We ran PBEsol on V substituting for Ge in GeO2 [I4/m] (25% V) and found that its M_tot per cell is 1 Bohr magnetons and its max. atomic spin moment ms is 0.814 Bohr magnetons. When neutral Mg on the P site (Mg_P) in a sheet of CaMgP2Se6 (30-atom supercell, referenced to the pure elements) is calculated with PBEsol, the formation energy E_f is 1.92 eV. When a Sn-for-Al substitution (Sn_Al) (site 1 of 5) in ordered W0.5Mo0.5Al5 [P312] (site fraction 1/30) is calculated with GAM, the ΔE_sub is 1.16 eV. When TiZnIn2 [P4/mmm] is calculated with PET-OMat-S (machine-learned potential), the elastic constant C44 is 40.76 GPa and the Poisson's ratio (Voigt–Reuss–Hill average) is 0.283. When an Au-for-Pt substitution (Au_Pt) in Hf5Co2Pt [Fmmm] (site fraction 1/4) is calculated with PBEsol, the ΔE_sub is 1.23 eV. We ran HSE06 on a Ga-for-Zn substitution (Ga_Zn) (4-fold site) in zinc orthotitanate [Imma] (site fraction 1/8) (remark: doubtful) and found that its M_tot per cell is 0.999 Bohr magnetons. We ran r2SCAN+D3(BJ)-ATM on Ga substituting for Ti in TiS3 [P21/m] (1 in 8) and found that its M_tot per cell is 1 Bohr magnetons and its max. atomic spin moment ms is 0.127 Bohr magnetons. When Mo5WIr4Ni2 [Cm] is calculated with MACE-MPA-0 (machine-learned potential), the isotropic shear modulus μ (Hill approximation) is 94.89 GPa, the E_Hill is 257.7 GPa, the Γ-point frequency of the computational cell's topmost phonon branch is 181.0 1/cm, the E_mix (ref. Mo3Ir2Ni and W3Ir2Ni, both P-6m2) is -0.610 meV atom⁻¹, the Poisson's ratio (Voigt–Reuss–Hill average) is 0.358 and the vL (polycrystal) is 5.360 km s⁻¹. When Sc3Zn2Ga [P-3m1] is calculated with HSE06, the DOS within ~0.2 eV of EF is 0.515 states/eV per atom. When the neutral B vacancy (V_B) (site 2 of 2) in Al2BP3 [Cm] (72-atom supercell, referenced to the pure elements) is calculated with PBEsol (remark: doubtful), the formation energy E_f is 2.49 eV. When CaIn2Te2S2 [C2] is calculated with PBEsol, the direction-averaged hole mass mh (harmonic mean) is 1.182 mₑ. We ran LDA on the (010) CaP4 surface [P2_1/c] (12.9 Å thin film) and found that its E_vac − E_CBM is 3.84 eV. When the (100) LuCu2Si2 surface [I4/mmm] (7.7 Å thin film) is calculated with r2SCAN+SOC, the work function Φ is 4.33 eV. We ran MACE-MPA-0 (machine-learned potential) on a neutral C interstitial in HfZr3P4 [Pm-3m] (32-atom cell, from the pure elements) and found that its formation energy E_f is 2.90 eV. When the (100) surface of Ru3Rh [Imm2] (8.1 Å film) is calculated with r²SCAN, the average nearest-neighbor distance is 2.562 Å, the vertical distance between the film's topmost and bottommost nuclei is 6.646 Å and the shortest interatomic distance d_min is 2.539 Å. We ran rVV10 on a neutral Te vacancy (next to 2 Ti and 1 Zr) in ZrTiTe4 [P2/m] (24-atom cell) and found that its DOS within ~0.4 eV of EF is 0.533 states/eV per atom. When a neutral Mg-on-Hf antisite in Mg3Hf2TaN6 [C2/m] (36-atom cell) is calculated with r²SCAN, the average outward displacement of the defect's nearest neighbors is 0.036 Å and the max. displacement of host atoms is 0.072 Å. When CaIn2Bi2 [P6_3/mmc] is calculated with LDA (remark: doubtful: it includes the strain energy of another functional's geometry), the enthalpy of formation is -0.32 eV atom⁻¹. In the lab, VF3 (R-3c) shows a formation enthalpy of -1297 kJ/mol (298.15 K). When vanadium(III) fluoride [Pnma] is calculated with PBEsol, the enthalpy of formation is -2.86 eV atom⁻¹. We ran HSE06+D3(BJ) on PtV2Te6 [C2/m] (remark: doubtful: it includes the strain energy of another functional's geometry) and found that its enthalpy of formation is -0.47 eV atom⁻¹. When neutral Pd on the Ga site (Pd_Ga) (next to 3 Ga and 2 Pd) in BaPdGa6 [P4/mmm] (supercell of 32 atoms) is calculated with SOGGA11, the DOS within ~0.4 eV of EF is 0.366 states/eV per atom. When PdAu3In2 [C2/m] is calculated with PET-MAD-S 1.6 (machine-learned potential), the lowest optical-branch frequency at the BZ center (negative for an imaginary mode) is 30.65 1/cm. We ran r2SCAN+rVV10 on a neutral Te self-interstitial (Te_i) in MgMnTeO6 [P312] (supercell of 27 atoms) (remark: not the ground state) and found that its M_tot per cell is 7 Bohr magnetons and its max. atomic spin moment ms is 2.348 Bohr magnetons. When Zn6InGa8 [R-3] is calculated with HSEsol, the calculated Eg is 0.00 eV. We ran r²SCAN on Y2Fe3Si [P6_3/mmc] and found that its magnetization M is 0.99 μ_B/atom. We ran GAM on Tl2Se3 [C2/c] (remark: doubtful: it includes the strain energy of another functional's geometry) and found that its enthalpy of formation is -0.11 eV atom⁻¹. We ran PBEsol on the (100) HfZrNb2Sn2 surface [I4mm] (6.0 Å thin film) and found that its work function Φ is 4.32 eV. We ran r²SCAN on a 2D sheet of In2ZrI6 [R-3] (2-layer) and found that its E_vac − E_VBM is 5.71 eV. When the neutral Co vacancy (V_Co) (6-fold site) in Ba2La2Co4O11 [Pmmm] (supercell of 38 atoms) is calculated with HSEsol, the M_tot per cell is 15 Bohr magnetons and the max. atomic spin moment ms is 2.512 Bohr magnetons. We ran r²SCAN on a Cl-for-S substitution (Cl_S) (next to 3 Cr and 1 In) in CuInCr4S8 [F-43m] (site fraction 1/16) and found that its ΔE_sub is 0.58 eV. When the neutral Mg vacancy (V_Mg) in MgAl2Se4 [P-42m] (supercell of 28 atoms) is calculated with TASK, the M_tot per cell is 2 Bohr magnetons and the max. atomic spin moment ms is 0.228 Bohr magnetons. We ran PBEsol on Y4InSnC2 [P-6m2] (remark: without LO-TO splitting) and found that its maximum zone-center phonon frequency (no LO-TO splitting) is 471 1/cm.